Calculated properties

According to TPSS, tetragonal VW4Si10 in I4/mmm (at 4 gigapascals) has an electronic density of states near the Fermi level (within about 0.4 eV) of 0.204 states/eV per atom.
At the r2SCAN+D3(BJ) level, trigonal Al3N2P in P3m1 (cell parameters taken from Ga3N2P) shows an electronic density of states near the Fermi level (within about 0.4 eV) of 0.044 states/eV per atom.
According to DFT-LDA, LiAlTaP3 in Ama2 (+3% shear strain between [001] and [010]) has an electronic density of states near the Fermi level (within about 0.4 eV) of 0.302 states/eV per atom.
At the DFT-LDA level, orthorhombic Co3NiSi8 in Cmmm (uniaxial strain ε = +2% along [010]) shows an electronic density of states near the Fermi level (within about 0.4 eV) of 0.266 states/eV per atom.
According to WC, tetragonal RuCoPd2Si8 in P4mm ((001) in-plane biaxial strain of +3%, no out-of-plane cell relaxation) has an electronic density of states near the Fermi level (within about 0.4 eV) of 0.322 states/eV per atom.
At the r2SCAN meta-GGA level, tetragonal Mn3PtO in P-4m2 (uniaxial strain ε = -0.8% along [110]) shows an electronic density of states near the Fermi level (within about 0.4 eV) of 0.378 states/eV per atom, a maximum site-projected spin moment of 4.093 Bohr magnetons, a strain energy per atom of 0.485 meV/atom and a tension-positive uniaxial stress of -1.384 GPa.
According to r2SCAN meta-GGA, monoclinic Cu4SnSiO8 in P2/m ((001) biaxial strain, ε = +3%) (remark: doubtful: the average over energy may be far from the value at the Fermi level itself, and can even change the other way) has an electronic density of states near the Fermi level (within about 0.4 eV) of 0.514 states/eV per atom.
According to r2SCAN+rVV10, trigonal NiAgAl3 in P3m1 ((0001) in-plane biaxial strain of +3.6%, no out-of-plane cell relaxation) has an electronic density of states near the Fermi level (within about 0.4 eV) of 0.211 states/eV per atom, a strain energy per atom of 34.32 meV/atom and a half-trace of the in-plane stress tensor (compression negative) of 9.114 GPa.